Calculations on tetragonal ZrO$_{2}$ in P42/nmc with non-compensating O vacancies at 3.12% of the O sites (Zr$_{32}$O$_{62}$ periodic cell, no epitaxial constraint, relaxed lattice) with hybrid DFT (HSE06) (remark: the same calculation in r2SCAN+rVV10 missed its lab check) yield a mean static permittivity (at fixed strain) of 50.4, a lowest principal static permittivity (at fixed strain) of 18.6, a middle principal static permittivity (at fixed strain) of 65.2 and a highest principal static permittivity (at fixed strain) of 67.4. With hybrid DFT (HSE06), we obtain for Ti on Ga's site in zinc-blende GaP in F-43m (in its lowest form at each charge) (remark: not checked against measurements) a change in formation energy at a hydrostatic volume change of -1.5% (charge -1, Fermi level at the valence band top) of 59 meV, a change in formation energy at a hydrostatic volume change of +1.5% (charge -1, Fermi level at the valence band top) of -58 meV, a change in formation energy at -2% biaxial strain in the (001) plane in the most favourable orientation (charge -1, Fermi level at the valence band top) of -8 meV, a change in formation energy at +2% biaxial strain in the (001) plane in the most favourable orientation (charge -1, Fermi level at the valence band top) of -239 meV, a change in formation energy at -1% strain under uniaxial stress along [110] in the most favourable orientation (charge -1, Fermi level at the valence band top) of -41 meV and a change in formation energy at +1% strain under uniaxial stress along [110] in the most favourable orientation (charge -1, Fermi level at the valence band top) of -58 meV. Calculations on an O atom (bonded to 1 In, 1 Ga and 2 Zn; to 1 In, 1 Ga and 1 Zn without the defect; 3.70 Å from the defect) at an O vacancy holding one H (charge +1; as H on metal; the missing O was bonded to 1 In, 1 Ga and 1 Zn; nearest metals In at 1.9 Å, Ga at 2.3 Å, Zn at 2.4 Å, In at 2.8 Å and In at 3.4 Å) in amorphous InGaZnO4 with HSE06 on r²SCAN geometries (remark: such values missed their lab check; a learned potential made the glass) yield a quadrupole coupling C_Q of ¹⁷O of 3.76 MHz. Calculations on Pt substituting for W in free-standing monolayer 2H-WSe$_{2}$ with hybrid DFT (HSE06) (remark: such values missed their lab check) yield a transition level above valence band (-1/-2) of 2.24 eV, a transition level below conduction band (-1/-2) of -0.17 eV and a transition level relative to the vacuum level (-1/-2) of -3.23 eV. With HSE06 on r²SCAN geometries, we obtain for C2/m β-Ga$_{2}$O$_{3}$ with 8.33% Hf-for-Ga substitution (3.2×10²¹ dopants per cm³) (periodic supercell, dopant charge state q = 0, site next to 6 O, undoped r2SCAN cell parameters, SOC not included) (remark: not checked against measurements) a shift of the valence band edge on doping (aligned at the host's cores) of -0.149 eV, a spectral weight kept by the valence band edge of 93 %, a share of the valence band edge on Hf of 0.2 %, a shift of the conduction band edge on doping (aligned at the host's cores) of -0.176 eV, a spectral weight kept by the conduction band edge of 95 % and a share of the conduction band edge on Hf of 2.2 %. Calculations on substitutional Hf on the Zr site ($\mathrm{Hf_{Zr}}$) in m-zirconia (global-minimum configuration found for each charge state) with hybrid DFT (HSE06) (remark: not checked against measurements) yield a relaxation volume (charge 0) of -0.4 Å³, a slope of the formation energy with tensile biaxial strain in the (001) plane (charge 0) of 10 meV/% and a slope of the formation energy with tensile strain under uniaxial stress along [100] (charge 0) of 1 meV/%. Calculations on monoclinic HfO$_{2}$ (P21/c) alloyed with Ce at 6.25% of the metal sites (polar-phase (111) in-plane lattice, ε$_{∥}$ = 0%, this phase in its lowest-energy epitaxial orientation, single quasirandom Hf$_{30}$Ce$_{2}$O$_{64}$ supercell) with DFT (PBEsol) (remark: not checked against measurements; the monoclinic phase is strongly distorted) yield an energy relative to the polar Pca21 film of 36.4 meV per formula unit. Calculations on an O vacancy (charge +1; the missing O was bonded to 1 In, 1 Ga and 2 Zn; nearest metals Ga at 1.8 Å, Zn at 2.0 Å, In at 2.5 Å, Zn at 2.6 Å and Ga at 3.2 Å) in a-InGaZnO (In:Ga:Zn = 1:1:4) with HSE06 on r²SCAN geometries (remark: not checked against measurements; a learned potential made the glass; this form is never the stable one in HSE06) yield a standard deviation of the whole ESR pattern from In, Ga and H hyperfine splittings of 61.9 mT, a standard deviation of the whole ESR pattern from In, Ga and H hyperfine splittings (without the nucleus that adds most) of 7.0 mT and a participation ratio of the spin (as a share of a cell of about 160 atoms) of 0.045.